| Crystal | Case | Method | Remark | Shift in adsorption energy vs. the clean surface (positive if weaker) [eV] |
|---|---|---|---|---|
| cyclo[CCH2CH2CHCHCH2CH2CH] adsorbed on Ir(111) precovered with 5.0 O per nm² | A = 1.61 nm² | optB88-vdW//rev-vdW-DF2 | the same calculation in rev-vdW-DF2 missed its lab check on clean surfaces; the clean surface's cell may differ in width | 0.20 |
| RhCl(PF3)2* on NH-precovered Rh(111), 5.7 NH nm⁻² | A = 1.57 nm² | optB88-vdW//rev-vdW-DF2 | the same calculation in rev-vdW-DF2 missed its lab check on clean surfaces; it may split as it lands | 0.16 |
| HCl adsorbed on Al-terminated θ-CuAl2(001) precovered with 13.7 O per nm² | 1.46 nm² cell | r²SCAN+rVV10//rev-vdW-DF2 | the same calculation in rev-vdW-DF2 missed its lab check on clean surfaces; the surface itself rearranges; the layer rearranges into a lower form than its reference; an adsorbed state may be short-lived; the layer has a lower arrangement that the search missed; may include a further rebuilding of the surface; it binds differently on the clean surface | 0.21 |
| Mo(N(CH3)2)4 adsorbed on Mo(110) precovered with 4.6 O per nm² | A = 1.75 nm² | RPBE//rev-vdW-DF2 | the same calculation in rev-vdW-DF2 missed its lab check on clean surfaces; an adsorbed state may be short-lived | 0.40 |
| NH2NH/Ru(0001) with 1.3 preadsorbed C6H5C2H5 per nm² | 1.59 nm² cell, PhEt: ethylbenzene | r²SCAN+rVV10//rev-vdW-DF2 | the same calculation in rev-vdW-DF2 missed its lab check on clean surfaces; the clean surface's cell may differ in width | 0.37 |
| AlH3(N(CH3)3) adsorbed on Al/Ni-terminated NiAl(110) precovered with 1.2 acac per nm² | 1.64 nm² cell, acac: acetylacetonate | r²SCAN+rVV10//rev-vdW-DF2 | the same calculation in rev-vdW-DF2 missed its lab check on clean surfaces; the clean surface's cell may differ in width | 0.14 |
| RuF3 adsorbed on an aluminum-terminated RuAl(100) slab precovered with 4.7 iodine atoms per nm² | A = 1.07 nm² | rev-vdW-DF2 | this method missed its lab check on clean surfaces; an adsorbed state may be short-lived | 0.02 |
| C_ad on the Si-terminated CoSi2(111) slab already bearing 3.6 CO adsorbates per nm² | A = 1.12 nm² | r²SCAN+rVV10//rev-vdW-DF2 | the same calculation in rev-vdW-DF2 missed its lab check on clean surfaces; the surface itself rearranges | 0.86 |
| TiCl4 adsorbed on Si-terminated C54-TiSi2(111) precovered with 10.3 Cl per nm² | 1.36 nm² cell | RPBE//rev-vdW-DF2 | the same calculation in rev-vdW-DF2 missed its lab check on clean surfaces; the surface itself rearranges; the layer rearranges into a lower form than its reference; it may split as it lands; may include a further rebuilding of the surface; it binds differently on the clean surface | -0.38 |
| Ni(tmeda)Cl2 adsorbed on Ni/Si-terminated NiSi(111) precovered with 2.6 Si per nm² | 1.54 nm² cell, tmeda: tetramethylethylenediamine | RPBE//rev-vdW-DF2 | the same calculation in rev-vdW-DF2 missed its lab check on clean surfaces; an adsorbed state may be short-lived; it may split as it lands; may be bound too weakly, as this method favours another spin | 0.31 |
| SiH4 adsorbed on (112)-oriented, Si-terminated tetragonal MoSi2 after prior adsorption of 12.1 O atoms/nm² | A = 1.24 nm² | optB88-vdW//rev-vdW-DF2 | the same calculation in rev-vdW-DF2 missed its lab check on clean surfaces; the surface itself rearranges; the layer has a lower arrangement that the search missed; may include a further rebuilding of the surface; it binds differently on the clean surface | -0.22 |